Simulation summary

crystal  space group  system  theory  remark  result
RuMgO$_3$  R-3  -  DFT (PBEsol)  -  formation energy -1.63 eV/atom
WTeO$_6$  P4/mmm  -  DFT (PBEsol)  -  electron effective mass m* 0.25 m₀
SbAgO3  Fd-3m  -  DFT-LDA  -  formation energy -1.18 eV/atom
yttrium niobate (YNbO$_4$)  P-4m2  at 12 GPa  DFT (PBE)  doubtful  electron effective mass m* 0.62 m₀
Ta$_2$Zn$_2$Ni$_2$O$_9$  P-3c1  -  r2SCAN meta-GGA  -  highest spin magnetic moment among all atomic sites 1.690 Bohr magnetons
Li4CuAsF3  P6/mmm  +1.5% uniaxial strain along [0001]  DFT (PBEsol)  doubtful  uniaxial tensile stress (negative in compression) 1.294 GPa
MgB$_2$TiO$_6$  R-3  -  DFT (PBE)  -  elastic stiffness coefficient c$_{33}$ 191.8 GPa; elastic stiffness coefficient c$_{44}$ 62.84 GPa
SnPbSi2O8  Pmmm  on the lattice of SnGeSi2O8  DFT (PBEsol)  -  mean nearest-neighbour (NN) spacing 1.786 Å; average distance from the Pb site to its 6 nearest neighbors 2.037 Å